First-principles data

- RaZnH4 (Pnma): r2SCAN meta-GGA mean net atomic charge of Ra from Bader analysis 1.55 e, mean net atomic charge of Zn from Bader analysis 0.63 e, mean net atomic charge of H from Bader analysis -0.55 e
- RbTlAgCl3 (P2_1/m): r2SCAN meta-GGA r²SCAN bandgap excluding SOC 2.84 eV
- Nb2O2F3 (C2/c): r2SCAN meta-GGA max. atomic-sphere spin moment ms 0.21 Bohr magnetons
- NiCu3 (Pnma): r2SCAN meta-GGA interband part of Im ε(ω) at a photon energy of 3 eV 9.6, interband part of Im ε(ω) at a photon energy of 5 eV 5.0
- Rb2HgPtBr6 (Fm-3m): r²SCAN+rVV10 Vzz(Rb) 0.00 ×10²¹ V/m², Vzz(Hg) 0.00 ×10²¹ V/m², Vzz(Pt) 0.00 ×10²¹ V/m², Vzz(Br) 50.8 ×10²¹ V/m², η of the EFG at Br 0.00, magnitude of the Br quadrupole coupling constant 379 MHz
- HfZr2In3 (Cmmm): r2SCAN meta-GGA Vzz(Hf) 14.8 ×10²¹ V/m², η of the EFG at Hf 0.09, magnitude of the Hf quadrupole coupling constant 1203 MHz, highest pure quadrupole resonance frequency of hafnium 258 MHz, Vzz(Zr) 5.42 ×10²¹ V/m², η of the EFG at Zr 0.06
- SrPb2Sb2 (R-3m): HSE06 hybrid DFT calculated smallest direct gap 0.12 eV, calculated E_gap with SO coupling 0.16 eV, calculated min. direct gap (incl. SOC) 0.20 eV
- YCo2Al (Pmma): r2SCAN meta-GGA E_form -0.3 eV/atom